| compound | functional | remark | result |
|---|---|---|---|
| bare Si(100), with buckled dimers (p(2×2)) | r²SCAN+rVV10 | a thin slab's edges, which may be those of its other face | VBM vs. vacuum -5.32 eV; energy of the bottom of the conduction band, with the vacuum level as zero -4.98 eV |
| gas-phase SiH4 activation by Ru(C6H6) through oxidative addition to yield RuH(C6H6)(SiH3) | collision theory for hard spheres 5 Å across | not checked against measurements; no saddle was found, and the real rate may be far lower; one step's saddle wasn't found in DFT; needs a change of spin, so may be far slower; may be far slower at low pressure | log10 k (upper bound, k in cm³ molecule⁻¹ s⁻¹, triplet path, high-pressure limit, 100 °C) -9.4; log10 k (upper bound, k in cm³ molecule⁻¹ s⁻¹, triplet path, high-pressure limit, 200 °C) -9.3; log10 k (upper bound, k in cm³ molecule⁻¹ s⁻¹, triplet path, high-pressure limit, 300 °C) -9.3; log10 k (upper bound, k in cm³ molecule⁻¹ s⁻¹, triplet path, high-pressure limit, 400 °C) -9.2 |